r²SCAN predicts that Zn$_3$Au$_5$ (P4/mmm) (+1.5% biaxial strain in the (001) plane) has an electronic DOS in a window of about ±0.2 eV centered on the Fermi energy of 0.228 states/eV per atom, an elastic strain energy of 1.950 meV atom⁻¹ and an average in-plane normal stress (+ tensile, − compressive) of 1.555 GPa. PET-MAD-S 1.6 (machine-learned potential) predicts that Zr2V2C3N (R-3m) has a lowest optical-branch frequency at the BZ center (negative for an imaginary mode) of 124.7 cm^-1. GGA-PBEsol gives Ni$_2$CoMoSi$_5$ (Imm2) (-1% biaxial strain in the (100) plane) a calculated energy band gap of 0.0 eV. HSE predicts that MnSc$_2$TeO$_8$ (Cmmm) (spins ferromagnetic) has an onset energy of strong light absorption (abs. coeff. 10/μm) of 3.607 eV, an optical reflectance for 589 nm light of 15.01 %, a n at 589 nm of 2.265, a k at 589 nm of 0.000, a n at 193 nm of 2.075 and a k at 193 nm of 0.945. vdW-DF3-opt2 predicts that Hf5Ni4Ge (P4/mmm) has an electronic DOS in a window of about ±0.2 eV centered on the Fermi energy of 0.798 states/eV per atom. rev-vdW-DF2 predicts that Ti$_3$Nb$_2$S$_2$Se$_8$ (P3m1) has an electronic DOS in a window of about ±0.4 eV centered on the Fermi energy of 0.442 states/eV per atom. r²SCAN predicts that LiNi$_2$Mn (Fm$\bar{3}$m) (on the lattice of MnPd2Li) has a total magnetic moment per atom of 1.3 Bohr magnetons per atom. rev-vdW-DF2 gives Zr2TiS2Se4 (P3m1) an electronic DOS in a window of about ±0.2 eV centered on the Fermi energy of 0.163 states/eV per atom.